Calculated properties

Q: What does DFT-HSE06 give for tetragonal PbSe in I4/mmm?
A: The calculated smallest direct gap is 1.692 eV and the median energy of the optical transitions is 3.478 eV.
Measurements on PbSe (rocksalt, Fm-3m) find a smallest direct gap of 0.29 eV (300 K).